a mean-field microkinetic model on rev-vdW-DF2 (worse than guessing on published processes) run on thermal ALD of Ir on Ir(111) from Ir(EtCp)(CO)2, then O2, doses: 10 Pa for 2 s then 100 Pa for 10 s, with 5 s purges (remark: this model missed its lab check; the precursor already loosens a ligand as it lands; the model has no sink for the precursor's carbon, so any that stays limits growth; no growth of Ir, with solid C favoured; that may be false, as this functional puts deposition too far uphill) finished: net Ir growth per cycle (100 °C) = 0.00 atoms/nm²
a mean-field microkinetic model on optB88-vdW//rev-vdW-DF2 (worse than guessing on published processes) run on two-step thermal ALD of IrSi on the Si termination of IrSi(011) (axis convention b < a < c) with the (C5H5)Ir(CO)2 half-cycle followed by the SiH₂I₂ half-cycle, doses: 10 Pa for 2 s then 100 Pa for 10 s, with 5 s purges (remark: this model missed its lab check; growth from the precursor alone may be false; the precursor already loosens a ligand as it lands; the model has no sink for the precursor's carbon, so any that stays limits growth; some by-products' volatility is assumed; self-limited growth, off the film's composition) finished: net Ir growth per cycle (400 °C) = 12 atoms/nm², net Si growth per cycle (400 °C) = 20 atoms/nm²